DFT results

r2SCAN meta-GGA predicts that the (101) surface of Y5Pd4In (space group P4/mmm) (6.9 Å film) has a computed energy gap of 0.0 eV.

DFT (PBEsol) predicts that the point defect La_Gd in Cl1 Gd1 H2 O2 (space group P21/m) (on 1 of 4 sublattice sites) has a substitution energy E_sub of -0.1 eV.

r2SCAN meta-GGA predicts that the point defect Br_Se (site 4 of 6) in Bi1 Sb3 Se6 (space group P21/m) (on 1 of 24 sublattice sites) has an a of 11.97 angstrom, a unit-cell edge length b of 4.110 angstrom, a cell parameter along the c axis of 12.68 angstrom, an average distance from the dopant atom to the nearest neighboring atom of 3.069 angstrom and a relative change in volume per atom of 1.341 %.

HSE12s gives Bi substituting for Ru (site 1 of 2) in 9R-BaRuO3 (space group R-3m) (1 in 6) an electronic density of states near the Fermi level (within about 0.4 eV) of 0.326 states/eV per atom.